First-principles data

r²SCAN+rVV10 gives layered hexagonal (held flat) AlN with Mg on 8.33% of the cation sites and Si on 8.33% of the cation sites (clamped to the wurtzite phase's (0001) plane at +3% biaxial strain, one quasi-random Al40Mg4Si4N48 cell) an average AIM (Bader) charge of Al of 2.53 e, an average AIM (Bader) charge of Mg of 1.70 e, an average AIM (Bader) charge of Si of 3.17 e and an average AIM (Bader) charge of N of -2.51 e.
r²SCAN+rVV10 gives Pca2₁ HfO2 with Al on 6.25% and Nb on 6.25% of the cation sites (in-plane lattice fixed to the polar phase's (001) plane at +2% biaxial strain, most stable orientation of this phase, one Hf28Al2Nb2O64 special quasirandom structure) an average AIM (Bader) charge of Al of 2.60 e, an average AIM (Bader) charge of Hf of 2.73 e, an average AIM (Bader) charge of Nb of 2.88 e and an average AIM (Bader) charge of O of -1.37 e.
r²SCAN+rVV10 predicts that zb-AlN:Sr,Ge with Sr on 8.33% and Ge on 8.33% of cation sites (stress-free, Al40Sr4Ge4N48 SQS supercell, one configuration) has an average AIM (Bader) charge of Al of 2.49 e, an average AIM (Bader) charge of Ge of 2.00 e, an average AIM (Bader) charge of Sr of 1.40 e and an average AIM (Bader) charge of N of -2.35 e.
r²SCAN+rVV10 predicts that Li+Hf co-substituted rocksalt AlN (cation-site fractions: 8.33% Li, 16.7% Hf) (stress-free, Al36Hf8Li4N48 SQS supercell, one configuration) has an average AIM (Bader) charge of Al of 2.53 e, an average AIM (Bader) charge of Li of 0.88 e, an average AIM (Bader) charge of Hf of 2.39 e and an average AIM (Bader) charge of N of -2.37 e.
r²SCAN+rVV10 predicts that zinc blende AlN with Li on 4.17% of the cation sites and Ta on 4.17% of the cation sites (stress-free, one quasi-random Al44Li2Ta2N48 cell) has an average AIM (Bader) charge of Al of 2.49 e, an average AIM (Bader) charge of Ta of 2.49 e, an average AIM (Bader) charge of Li of 0.87 e and an average AIM (Bader) charge of N of -2.42 e.
r²SCAN+rVV10 predicts that (Mg, Si) co-doped layered hexagonal AlN with 16.7% Mg and 16.7% Si on the cation sites, layers held flat (lattice-matched in plane to wurtzite (0001), biaxially strained by +1%, one SQS supercell (Al32Mg8Si8N48)) has an average AIM (Bader) charge of Al of 2.52 e, an average AIM (Bader) charge of Mg of 1.70 e, an average AIM (Bader) charge of Si of 3.17 e and an average AIM (Bader) charge of N of -2.50 e.
r²SCAN+rVV10 predicts that Be+Ti co-substituted rocksalt AlN (cation-site fractions: 12.5% Be, 12.5% Ti) (stress-free, Al36Be6Ti6N48 SQS supercell, one configuration) has an average AIM (Bader) charge of Al of 2.54 e, an average AIM (Bader) charge of Ti of 2.10 e, an average AIM (Bader) charge of Be of 1.75 e and an average AIM (Bader) charge of N of -2.39 e.
r²SCAN+rVV10 gives (Mg, V) co-doped layered hexagonal AlN with 8.33% Mg and 4.17% V on the cation sites, layers held flat (stress-free, Al42Mg4V2N48 SQS supercell, one configuration) an average AIM (Bader) charge of Al of 2.53 e, an average AIM (Bader) charge of Mg of 1.71 e, an average AIM (Bader) charge of V of 2.02 e and an average AIM (Bader) charge of N of -2.44 e.
r²SCAN+rVV10 gives HfO2:Al,P (9.38 and 9.38 cat%, respectively) in the monoclinic P21/c phase (stress-free, Hf26Al3P3O64 SQS supercell, one configuration) an average AIM (Bader) charge of Al of 2.60 e, an average AIM (Bader) charge of Hf of 2.72 e, an average AIM (Bader) charge of P of 3.87 e and an average AIM (Bader) charge of O of -1.41 e.
r²SCAN+rVV10 predicts that rocksalt Al0.75Sc0.25N co-doped with 2.08% Hf on the cation sublattice and 2.08% C on the anion sublattice (stress-free, Al35Sc12HfCN47 SQS supercell, one configuration) has an average AIM (Bader) charge of Al of 2.53 e, an average AIM (Bader) charge of Sc of 1.89 e, an average AIM (Bader) charge of Hf of 2.33 e, an average AIM (Bader) charge of N of -2.36 e and an average AIM (Bader) charge of C of -2.61 e.
r²SCAN+rVV10 predicts that (Mg, W) co-doped layered hexagonal AlN with 25% Mg and 8.33% W on the cation sites, layers held flat (stress-free, Al32Mg12W4N48 SQS supercell, one configuration) has an average AIM (Bader) charge of Al of 2.52 e, an average AIM (Bader) charge of W of 2.51 e, an average AIM (Bader) charge of Mg of 1.71 e and an average AIM (Bader) charge of N of -2.31 e.
r²SCAN+rVV10 predicts that Li+Hf co-substituted rocksalt AlN (cation-site fractions: 2.08% Li, 4.17% Hf) (stress-free, Al45Hf2LiN48 SQS supercell, one configuration) has an average AIM (Bader) charge of Al of 2.54 e, an average AIM (Bader) charge of Li of 0.88 e, an average AIM (Bader) charge of Hf of 2.40 e and an average AIM (Bader) charge of N of -2.50 e.
r²SCAN+rVV10 gives Ca-doped rocksalt AlN with 12.5% cation substitution and charge-compensating vacancies on 4.17% of the nitrogen sites (stress-free, Al42Ca6N46 SQS supercell, one configuration) an average AIM (Bader) charge of Al of 2.52 e, an average AIM (Bader) charge of Ca of 1.39 e and an average AIM (Bader) charge of N of -2.48 e.
r²SCAN+rVV10 predicts that the layered hexagonal polymorph of Al0.75Sc0.25N (kept unbuckled) containing 8.33% silicon in its cation sublattice and 8.33% carbon in its anion sublattice (stress-free, Al32Sc12Si4C4N44 SQS supercell, one configuration) has an average AIM (Bader) charge of Al of 2.51 e, an average AIM (Bader) charge of Si of 3.03 e, an average AIM (Bader) charge of Sc of 1.88 e, an average AIM (Bader) charge of N of -2.34 e and an average AIM (Bader) charge of C of -3.01 e.